Within r2SCAN+rVV10, a surface Al atom (bonded to 6 Ni and 3 Al, and to 2 O of the adsorbate; 0.1 Å above the adsorbate-free surface's top heavy atom) beside reacted H2O2 (split into 2 × OH (on Al and Ni)) on bare (110) face of NiAl (coverage 1.08 per nm²) (remark: other products may be lower) is found to have a minimum Al–Ni bond length of 2.47 Å, a longest Al-Ni bond distance of 2.67 Å, a minimum Al–Al bond length of 2.88 Å, a d_max(Al–Al) of 2.98 Å, a closest Al–O contact distance to the adsorbate of 1.92 Å and a maximum Al–O bond distance to the adsorbate of 1.93 Å.